compound; space group; case; method; remark; result
α-Al2O3(0001) slab with a fluorinated surface holding 10.2 F per nm²; -; reaction Al* + F* + HBr(g) → AlBr* + HF(g) at a top Al atom (originally bonded to 3 F and 3 O), rebuilt surface geometry, in-plane cell area 1.37 nm²; HSE06-D3(BJ)//r²SCAN+rVV10; "not checked against measurements; the surface has many rebuilt forms, and lower ones may exist"; reaction energy of the ligand's uptake -0.26 eV
Re; P6_3/mmc, #194; brittle cleavage parallel to the (0001) crystallographic plane, split where the atomic layer spacing is 2.23 Å; PBEsol on rescaled r²SCAN geometries; "not checked against measurements; in r2SCAN the structure is unstable, or nearly so, even before it's strained"; "rigid decohesion energy (sum over both surfaces, no relaxation) 6.46 J m-2; maximum traction under rigid separation (estimated at the r2SCAN peak-traction opening) 45.8 GPa"
Si; -; platinum–selenium complex (Pt_{Si}–Se_{Si}), charge 0, spin 1, about C3v symmetry, nucleus: Si with 3 Si at 2.34 to 2.36 Å and 1 Se at 2.42 Å, 3.92 Å from the atom with the most spin, mean of 3 alike; HSE06; "the ground state is unsure; sensitive to the k-mesh"; "integrated spin magnetization in the atom's Voronoi volume 0.017 electrons; s-orbital spin population in the atom's PAW sphere 0.001 electrons; site-projected net spin of p character (PAW sphere) 0.004 electrons; N_d↑ − N_d↓ in the atom's PAW sphere 0.001 electrons"
amorphous InGaO_x (In/Ga = 1/5); -; Ga atom (bonded to 4 O at 1.80 to 1.89 Å), undefected host, quenched structure no. 7; HSE06 on r²SCAN geometries; "such values missed their lab check; a learned potential made the glass; the sign means little, as η is near 1"; quadrupole interaction constant C_Q of the ⁷¹Ga nucleus 17.5 MHz
amorphous InZnO_x (In/Zn = 1/5); -; "O atom (bonded to 2 In and 2 Zn; 3.40 Å from the defect) at an O vacancy (charge 0; the missing O was bonded to 4 Zn; nearest metals Zn at 1.6 Å, Zn at 1.7 Å, Zn at 1.8 Å, Zn at 2.0 Å and Zn at 3.4 Å)"; r2SCAN; "such values missed their lab check; a learned potential made the glass"; "¹⁷O quadrupole coupling constant (C_Q) 1.91 MHz; quadrupolar asymmetry parameter η_Q 0.57"
bare Ge(100), with buckled dimers (p(2×2)); -; "surface Ge atom (bonded to 3 Ge, and to F of the adsorbate; 0.7 Å below the adsorbate-free surface's top heavy atom) beside intact adsorbed WF6, coverage 0.78 per nm²"; HSE06 ΔSCF on r²SCAN+rVV10 geometries; "its lab check passed, but had no case like this; partly dissociated, with a bond stretched by over 18%; a 3p hole stands in for the 3d one"; "binding energy E_b of the germanium 3d5/2 level with respect to the vacuum level of the surface without adsorbates (calibrated to one measured line) 34.35 eV; Ge 3d5/2 relative binding energy (substrate line set to zero) 0.53 eV"
an O vacancy in amorphous In-Ga-Zn oxide (In:Ga:Zn = 3:1:1); -; mean over sites; HSE06; "a learned potential made the glass; not checked against measurements; the RPA puts such levels lower in energy; some of its traps are shallow in r2SCAN, and may ionise in a larger cell; leaves out sites that trap nothing; at some sites another trap is over 1 eV lower"; +2/0 transition level below the conduction band, with both charges kept at one site -0.21 eV
SiO2/Si(001); -; Si dangling bond (backed by three Si, a centre of the Pb family) near the interface, 0.9 Å into the Si from interface 1, total charge 0, reaction: Si• + H2 → Si-H + H; HISS; "one path at one site in one model; the released atom ends up bonded, not free; the products have a lower arrangement; the same calculation in HSE06 missed its lab check"; energy of the final state with respect to the neutral dangling bond plus free H2 0.21 eV
amorphous 3:2:1 indium-gallium-zinc oxide; -; metal atom (of those within 4 Å) whose 1s level changes most at an O vacancy (charge +2); HSE06 ΔSCF on r²SCAN geometries; "not checked against measurements; a learned potential made the glass; without the cell's charged background, about 0.2 eV higher per unit of positive charge; most sites include a lasting rearrangement of the glass"; "mean shift in Zn 2p core-electron binding energy (ΔCEBE) across 9 sites where the atom is zinc, measured from that element's average in the defect-free film 0.57 eV; lowest Zn 2p binding energy shift among 9 Zn sites with respect to the Zn average in the defect-free film -0.01 eV; Zn 2p core-level binding energy shift relative to the Zn average in the defect-free film (maximum over 9 sites where the atom is Zn) 1.40 eV; Zn 2p BE shift vs. the defect-free film's Zn mean (average of the 4 sites with 3 O as bonded neighbors) 0.82 eV; Zn 2p BE shift vs. the defect-free film's Zn mean (average of the 4 sites with 4 O as bonded neighbors) 0.44 eV"
aminated monoclinic HfO2(001), with 3.8 bridging NH2 and 3.8 bridging OH per nm²; -; "band of the twist of NH2 bonded to two Hf (mixed with the wag of NH2 bonded to two Hf; one mode per cell) at the reacting site after the step N-H* + HfCl4 → N-HfCl3* + HCl, 1.1 nm² cell"; rev-vdW-DF2; "not checked against measurements; the product may have lower forms"; infrared intensity per cell for polarization perpendicular to the surface 1.6 km/mol
beta-Ga2O3; C2/m, #12; substitutional tantalum impurity at the gallium site, S = 1/2 center of charge +1 and roughly Cs symmetry, on the Ga site coordinated by 6 O at 2.00 Å on average; DD-PBE0 on HSE06 geometries; sensitive to the k-mesh; "total gallium spin population 0.05 electrons; total oxygen spin population 0.22 electrons; total tantalum spin population 0.73 electrons"
free-standing (0001) film of hexagonal La2O3, space group P-3m1, 6 cation layers thick; -; indexed with a 3.9 × 3.9 × 6.1 Å unit cell, 2×2 lateral cell, unpassivated faces, 1 Lu at La sites per 53 Å² cell, dopants in the innermost layers; one-shot HSE06 on r²SCAN+rVV10 orbitals and geometries; "not checked against measurements; the k-mesh can miss a band edge; 4f levels left out"; "IP (surface with the higher vacuum level) 6.47 eV; ionization energy of the surface with the lower vacuum level 6.24 eV; χ (face with higher E_vac) 1.16 eV; electron affinity (E_vac − E_C), lower-E_vac surface 0.93 eV; calculated E_g (counting any surface states) 5.31 eV"
4H-SiC; -; silicon–titanium complex (Si_{C}–Ti_{Si}), lowest formation energy configuration for each q; DD-r²SCAN; not checked against measurements; "lowest principal elastic dipole moment at charge 0 (positive sign: defect expands the lattice) 15.1 eV; middle principal value of the elastic dipole tensor P_ij at q = 0 (positive = expands the crystal) 34.0 eV; maximum eigenvalue of the elastic dipole tensor P_ij for q = 0 (positive = expansive) 34.0 eV"
amorphous InGaO_x (In/Ga = 2/1); -; "O atom (bonded to 2 In and 2 Ga; 3.32 Å from the defect) at an O vacancy (charge +2; the missing O was bonded to 2 In and 2 Ga; nearest metals In at 1.8 Å, Ga at 2.1 Å, In at 2.2 Å, Ga at 2.6 Å and Ga at 3.4 Å)"; r2SCAN; "not checked against measurements; a learned potential made the glass; includes a lasting rearrangement of the glass; without the cell's charged background, about 0.2 eV higher per unit of positive charge; with the core hole its sign may differ"; "ΔE_B(O 1s, initial state) with respect to the pristine-film O average 0.95 eV; O 1s BE shift (initial state only, same atom, defective minus pristine) 0.17 eV"
reaction Mo(PhMe)2* → Mo(cyclo[C(CH2)CHCHCHCHCH])(PhMe)* + H* on Mo(110) precovered with 9.1 CO per nm²; -; slab cell with a surface area of 1.75 nm²; optB88-vdW//rev-vdW-DF2; "the same calculation in rev-vdW-DF2 missed its lab check on clean surfaces' barriers; any barrier to entering the layer is left out"; energy of the activated complex relative to the reactant in the gas phase -1.58 eV
gaseous HfH3; -; name: hafnium trihydride; r²SCAN-D4//ωB97X-D3(BJ); a ground state's spin is unsure; electron affinity (adiabatic) 0.61 eV
amorphous GaZnO_x (Ga/Zn = 1/5); -; "O atom (bonded to 1 Ga and 3 Zn; 3.23 Å from the defect) at an O vacancy (charge +2; the missing O was bonded to 4 Zn; nearest metals Zn at 1.6 Å, Zn at 1.9 Å, Zn at 2.2 Å, Zn at 2.5 Å and Zn at 3.1 Å)"; r2SCAN; "not checked against measurements; a learned potential made the glass; includes a lasting rearrangement of the glass; without the cell's charged background, about 0.2 eV higher per unit of positive charge; with the core hole its sign may differ"; "ΔE_B(O 1s, initial state) with respect to the pristine-film O average 0.42 eV; O 1s BE shift (initial state only, same atom, defective minus pristine) 0.14 eV"
gaseous AlH(vinyl); -; name: hydrido(vinyl)aluminium; binary-encounter-Bethe (BEB) theory on G0W0 levels//ωB97X-D3(BJ); not checked against measurements; "total cross section for ionization by electron impact at 8 eV 0.0420 Å²; total cross section for ionization by electron impact at 10 eV 0.436 Å²; total cross section for ionization by electron impact at 12 eV 1.14 Å²; total cross section for ionization by electron impact at 15 eV 2.52 Å²; total cross section for ionization by electron impact at 20 eV 4.77 Å²; total cross section for ionization by electron impact at 30 eV 7.57 Å²"
electron-impact ion-pair formation from gas-phase Cr(C2H4)(CO)5 producing Cr(CO)5⁻ and C2H4⁺; -; -; r²SCAN-D4//ωB97X-D3(BJ); not checked against measurements; reaction threshold energy from thermochemistry at 0 K 8.98 eV
O-vacancy-bound H (one per vacancy) in a-In2O3 with 150 atoms per cell; -; q = -1, H–In = 1.87 and 1.91 Å, nearest O at 2.60 Å from H; r2SCAN; "a learned potential made the glass; this method's wavenumbers just missed their lab check"; "wavenumber of the stiffest harmonic H mode 1483 cm⁻¹; Q_B(H) -0.44 e"
aqueous Si–N bond breaking in Si(NHSiH3)2(NH2)–NHSiH3 (model cluster for silicon nitride) by the HO2⁻ ion without breaking its O–O bond; -; associative attack at 1 molar etchant, with 3 more water molecules included explicitly; LC-ωPBE-D3(BJ)/SMD//B3LYP-D4; this method missed its lab check; relative free energy of the product complex (PC) at 25 °C, with the sum of the isolated reactants set to zero -23.0 kJ mol⁻¹
amorphous InGaO_x (In/Ga = 3/1); -; "In atom (bonded to 5 O; 3.84 Å from the defect) at an O vacancy (charge +2; the missing O was bonded to 2 In and 2 Ga; nearest metals Ga at 2.0 Å, Ga at 2.1 Å, In at 2.6 Å, In at 2.7 Å and In at 3.6 Å)"; r2SCAN; "such values missed their lab check, which had only other elements; a learned potential made the glass"; "¹¹⁵In quadrupole coupling C_Q (eQV_zz/h) 202 MHz; quadrupolar asymmetry parameter η_Q 0.52"
protonolysis reaction GeH3I(g) + HI(g) → GeH2I2(g) + H2(g); -; -; r²SCAN-D4//ωB97X-D3(BJ); the same calculation in ωB97M-V missed its lab check on activation energies; singlet TS enthalpy relative to isolated reactants (T = 298 K) 127.5 kJ mol⁻¹
amorphous GaZnO_x (Ga/Zn = 5/1); -; "O atom (bonded to 3 Ga; 2.05 Å from the defect) at interstitial H (charge +1; as a hydroxyl; nearest metals Ga at 2.3 Å, Ga at 2.4 Å, Ga at 2.7 Å, Ga at 2.9 Å and Ga at 3.1 Å)"; r2SCAN; "such values missed their lab check; a learned potential made the glass"; "¹⁷O quadrupole coupling constant (C_Q) 4.68 MHz; quadrupolar asymmetry parameter η_Q 0.39"